DFT results

At the binary-encounter-Bethe (BEB) theory on Hartree-Fock orbitals with an ωB97M-V threshold level, gaseous B2(OH)4 (name: tetrahydroxydiboron) (remark: not checked against measurements) shows a total electron ionization cross section at 12 eV of 0.0930 Å², a total electron ionization cross section at 15 eV of 0.465 Å², a total electron ionization cross section at 20 eV of 2.03 Å², a total electron ionization cross section at 30 eV of 5.19 Å², a total electron ionization cross section at 50 eV of 8.33 Å² and a total electron ionization cross section at 70 eV of 9.47 Å².